Computed values

Task: estimate the r2SCAN result for Na2O (Fm-3m).
Answer: theoretical bandgap energy 2.62 eV

Q: What does r2SCAN give for the (02-21) surface of Nb2Fe (P-3m1)?
A: The WF is 3.82 eV.

Task: estimate the r2SCAN+U+rVV10 result for ferric oxyhydroxide (Cm, monoclinic).
Answer: maximum local magnetic moment 3.99 Bohr magnetons, spontaneous magnetization 0.00 T and energy of the lowest non-ferromagnetic order relative to the ferromagnetic state -177 meV per magnetic atom
Experiment gives FeO(OH) (α (goethite), Pnma) an ordered moment of 4 μB (for Fe). Experiment gives FeO(OH) (goethite, Pnma) a saturation magnetisation of 0.0025 T (weak parasitic ferromagnetism, approximate).

Task: estimate the HSE06 result for berlinite (aluminium phosphate).
Answer: theoretical direct band gap 7.89 eV